Computed values

Rb2LiScI6 (space group I4/m, tetragonal) was studied in r2SCAN+rVV10, where its magnetic moment per atom equals 0.00 μB/atom.
CaLaMn2O6 (space group P2_1/m, monoclinic) was studied in r2SCAN meta-GGA, where its magnetic moment per atom equals 0.70 μB/atom.